Computed values

Formula  System  Method  Remark  Transition level above valence band of amorphous InGaZnO4 (+1/0) [eV]
substitutional N on an O site near the amorphous Al₂O₃/amorphous InGaZnO₄ interface  interface 2, depth 6.6 Å into a-InGaZnO₄, CN(Ga) = 2, CN(In) = 1, CN(Zn) = 1  r²SCAN  one site in one model; a metastable level in HSE06; the glass itself may hold the carrier; includes a wider rearrangement of the stack; not converged with the cell's size; its depth differs with its charge; the same calculation in HSE06 missed its lab check  0.74
near-interfacial O_i defect in an a-HfO₂/a-InGaZnO₄ stack  1.1 Å into amorphous InGaZnO₄ from interface 1, bonded to 1 Hf + 1 O + 1 Zn at charge +2 and to 2 In + 1 Zn at charge -2  HISS  one site in one model; a metastable level in HSE06; includes a wider rearrangement of the stack; the defect moves or rebonds away from this site; the same calculation in HSE06 missed its lab check  1.64